Calculated properties

ordered In₀.₄Ga₀.₆P₀.₄As₀.₆ (space group No. 8) by PBEsol -> density 5.097 g cm⁻³, average nearest-neighbor distance 2.430 Å, a-axis length 21.04 Å, unit cell dimension b 4.055 Å, c 5.755 Å, β (conventional cell) 105.7 deg
Ta₃Nb₃CP₅ (space group No. 155) by PBE -> density 7.404 g cm⁻³, average nearest-neighbor distance 2.315 Å, a-axis length 7.228 Å, c 14.70 Å, mean interatomic distance between carbon and its 5 nearest neighbouring atoms 2.189 Å, mean interatomic distance between phosphorus and its 5 nearest neighbouring atoms 2.481 Å
VTaMoNbO₈ (space group No. 35) by PBE -> density 6.549 g cm⁻³, average nearest-neighbor distance 2.012 Å, a-axis length 6.722 Å, unit cell dimension b 6.802 Å, c 6.086 Å, mean interatomic distance between tantalum and its 6 nearest neighbouring atoms 2.014 Å
ordered Al₀.₇₅In₀.₂₅Sb (space group No. 215) by LDA -> density 4.813 g cm⁻³, average nearest-neighbor distance 2.662 Å, a-axis length 6.176 Å, mean interatomic distance between indium and its 4 nearest neighbouring atoms 2.757 Å, mean interatomic distance between aluminum and its 4 nearest neighbouring atoms 2.648 Å
ordered Zr₀.₅Ti₀.₅SiN₂O (space group No. 1) by PBEsol -> density 3.278 g cm⁻³, average nearest-neighbor distance 1.717 Å, a-axis length 5.275 Å, unit cell dimension b 5.493 Å, c 5.633 Å, mean interatomic distance between titanium and its 4 nearest neighbouring atoms 1.931 Å
ordered Sn₀.₅Si₀.₁₂₅Ge₀.₃₇₅O₂ (space group No. 44) by PBE -> density 6.159 g cm⁻³, average nearest-neighbor distance 1.921 Å, a-axis length 6.581 Å, unit cell dimension b 6.589 Å, c 12.15 Å, mean interatomic distance between germanium and its 6 nearest neighbouring atoms 1.951 Å
ordered AlP₀.₂Sb₀.₆As₀.₂ (space group No. 8) by PBEsol -> density 3.874 g cm⁻³, average nearest-neighbor distance 2.494 Å, a-axis length 21.76 Å, unit cell dimension b 4.192 Å, c 5.919 Å, β (conventional cell) 105.8 deg
ordered Sn₀.₇₅Si₀.₁₂₅Ge₀.₁₂₅O₂ (space group No. 47) by LDA -> density 6.703 g cm⁻³, average nearest-neighbor distance 1.922 Å, a-axis length 6.188 Å, unit cell dimension b 6.541 Å, c 6.543 Å, mean interatomic distance between germanium and its 6 nearest neighbouring atoms 1.909 Å
ordered SrZr₀.₇₅Ti₀.₂₅O₃ (space group No. 229) by PBE -> density 5.144 g cm⁻³, average nearest-neighbor distance 2.207 Å, a-axis length 8.232 Å, mean interatomic distance between titanium and its 6 nearest neighbouring atoms 1.996 Å, mean interatomic distance between zirconium and its 6 nearest neighbouring atoms 2.079 Å
Na₄RuIrO₆ (space group No. 5) by PBE -> density 5.741 g cm⁻³, average nearest-neighbor distance 2.126 Å, a-axis length 5.490 Å, unit cell dimension b 9.503 Å, c 5.653 Å, β (conventional cell) 109.3 deg
ordered ZnHf₀.₇₅Zr₀.₂₅O₃ (space group No. 146) by PBEsol -> density 7.820 g cm⁻³, average nearest-neighbor distance 2.005 Å, a-axis length 5.272 Å, c 28.59 Å, mean interatomic distance between zirconium and its 6 nearest neighbouring atoms 2.100 Å, mean interatomic distance between hafnium and its 6 nearest neighbouring atoms 2.079 Å
Ag2TaNbO6 (space group C2) by PBE -> density 5.818 g cm⁻³, average nearest-neighbor distance 2.003 Å, a-axis length 5.539 Å, unit cell dimension b 9.393 Å, c 6.718 Å, β (conventional cell) 107.0 deg
ordered Al₀.₅In₀.₅GaS₃ (space group No. 146) by PBEsol -> density 4.187 g cm⁻³, average nearest-neighbor distance 2.412 Å, a-axis length 6.224 Å, c 16.80 Å, mean interatomic distance between indium and its 6 nearest neighbouring atoms 2.605 Å, mean interatomic distance between aluminum and its 6 nearest neighbouring atoms 2.413 Å
ordered GaSe₀.₅S₀.₅ (space group No. 187) by PBE+D3(BJ) (remark: doubtful) -> density 4.474 g cm⁻³, c 15.73 Å
BiSbI₆ (space group No. 148) by PBE+D3(BJ) -> density 5.489 g cm⁻³, average nearest-neighbor distance 3.042 Å, a-axis length 7.460 Å, c 41.14 Å, mean interatomic distance between bismuth and its 6 nearest neighbouring atoms 3.093 Å, mean interatomic distance between antimony and its 6 nearest neighbouring atoms 3.038 Å
ordered Hf₀.₅Zr₁.₅O₂STe (space group No. 1) by LDA -> density 7.098 g cm⁻³, average nearest-neighbor distance 2.274 Å, a-axis length 5.781 Å, unit cell dimension b 5.816 Å, c 5.818 Å, mean interatomic distance between zirconium and its 3 nearest neighbouring atoms 2.112 Å